At the PET-MAD-S 1.6 (machine-learned potential) level, AlPdMg5 (space group P4/mmm) shows a compression modulus of 51 GPa.
At the DFT-PBEsol level, Sr4Mg4SiGe3 (space group Pm) shows a compression modulus of 45 GPa.
According to PET-MAD-S 1.6 (machine-learned potential), ordered Ba0.5Sr0.5MoO4 (space group I-4m2) has a compression modulus of 61 GPa.
At the PET-OMAD-S (machine-learned potential) level, MoHf2SiC4 (space group P3m1) shows a compression modulus of 179 GPa.
According to SevenNet-0 (machine-learned potential), Sc6TaNbO2 (space group Fm-3m) has a compression modulus of 221 GPa.
At the DFT-HSE06 level, ZnAu3 (space group Pm-3m) shows a compression modulus of 138 GPa.
According to DFT-PBEsol, SnCu6Sb (space group Fm-3m) has a compression modulus of 130 GPa.
According to DFT-PBEsol, InAgLaSr (space group F-43m) has a compression modulus of 44 GPa.
At the rVV10 level, Pt2ZrS2Te4 (space group P3m1) shows a compression modulus of 45 GPa.
According to SevenNet-l3i5 (machine-learned potential), AsPO4 (space group Cmcm) has a compression modulus of 23 GPa.
According to DFT-PBEsol, InZnScY (space group F-43m) has a compression modulus of 72 GPa.
According to DFT-PBEsol, Nb3Ti3C4N2 (space group P4mm) has a compression modulus of 302 GPa.
According to rigid-ion Morse (force field), Ca2SrO3 (space group Immm) has a compression modulus of 77 GPa.
According to DFT-r2SCAN, AuPdCa2 (space group Fm-3m) has a compression modulus of 58 GPa.
According to DFT-PBEsol, ZnCuPtHf (space group F-43m) has a compression modulus of 171 GPa.
At the DFT-HSE06 level, InCuIrHf (space group F-43m) shows a compression modulus of 170 GPa.
According to PET-OMat-S (machine-learned potential), Al2Cu2NiIrAg2 (space group P-4m2) has a compression modulus of 141 GPa.
At the PET-OMat-S (machine-learned potential) level, Ba2Sr2Ti2Te7Se (space group P1) shows a compression modulus of 21 GPa.
According to DFT-PBEsol, InCd2LiTe4 (space group I-42m) has a compression modulus of 32 GPa.
At the DFT-PBEsol level, Pt8Re (space group I4/mmm) shows a compression modulus of 298 GPa.
At the DFT-PBEsol level, Al2CuRh2 (space group P3m1) shows a compression modulus of 162 GPa.
According to SevenNet-l3i5+D3(BJ) (machine-learned potential), SeP2O6F2 (space group P-3) has a compression modulus of 31 GPa.
At the GFN1-xTB (tight binding) level, ordered Sn0.3Si0.7 (space group R3m) shows a compression modulus of 66 GPa.
According to DFT-HSE06, AlAuTi (space group P-6m2) has a compression modulus of 144 GPa.